DFT results

1. interstitial Ga atom in the vicinity of the a-HfO2/a-InGaZn4O7 interface, depth of 0.1 Å in amorphous HfO2 from interface 2, 5 O neighbor(s) in charge state +3, 5 O neighbor(s) in charge state +1: DFT-HSE06 (remark: one site in one model; a metastable level; this method missed its lab check; includes rebonding) ε_vert(+1→+2) − E_VBM(a-InGaZn4O7) 1.56 eV, Franck-Condon shift in the final state of the +1 → +2 charge transition 0.55 eV, mass-weighted structural difference between the equilibrium geometries in charge states +2 and +1 15.4 amu^½ Å